r²SCAN gives rock salt ScN (Fm-3m, #225) a harmonic vibrational specific heat per unit volume calculated with r2SCAN at 298 K of 2.73 MJ/(m³·K).